Calculated properties

TiNb3C2N2(100) in I4/mmm, 4.4 Å thick layer
functional: r²SCAN
N(E) within ~0.2 eV of E_F: 0.430 states/eV per atom

ordered In0.25Al0.75P0.5As0.5 in Cm
functional: HSE06
lattice parameter a: 13.30 Å
unit-cell parameter b: 4.017 Å
c: 6.962 Å

CrPdAu2 in P4/mmm, neutral Au antisite on the Pd site, relative to the pure elements, supercell of 32 atoms
functional: r2SCAN+rVV10
remark: doubtful: it includes the strain energy of another functional's geometry
formation energy: 0.27 eV

alpha-AgGaO2 in R-3m, Bi incorporated on the Ag sublattice, substitution level 1/13
functional: HSE06
calculated width of the largest electronic gap close to E_F: 0.945 eV
calculated ε(lowest unoccupied) − ε(highest occupied): 0.899 eV
total spin magnetic moment of the cell: 2 Bohr magnetons
measured: undoped AgGaO2 (α, delafossite, R-3m): band gap = 2.38 eV

Pt3Ni2Al in Cmmm, (010) surface, 5.8 Å film
functional: HSE06
calculated bandgap energy: 0.00 eV

Sc3RuPd2(101) in P4/mmm, 9.2 Å thick layer
functional: PBEsol
N(E) within ~0.2 eV of E_F: 0.646 states/eV per atom

Ta3B2 in P4/mbm, Hf incorporated on the Ta sublattice (12-fold site), substitution level 1/24
functional: vdW-DF3-opt1
remark: doubtful: the average over energy may be far from the value at the Fermi level itself, and can even change the other way
N(E) within ~0.4 eV of E_F: 0.317 states/eV per atom

MgGa2Se2Te2 in P1, neutral Ga vacancy (site 1 of 2), 35-atom cell, from the pure elements
functional: PBEsol
formation energy: 2.62 eV